DFT results

Ca6S5Te in No. 12
functional: DFT-HSE06
calculated E_gap: 2.99 eV

Ge7C in No. 38, under biaxial strain of +0.8% in the (001) plane
functional: DFT-r2SCAN
mean density of states in a window of roughly ±0.2 eV centred on E_F: 0.101 states/eV per atom
energy difference ΔE with respect to the unstrained lattice: 1.191 meV per atom
average of the two in-plane principal stresses (tension taken as positive): 1.181 GPa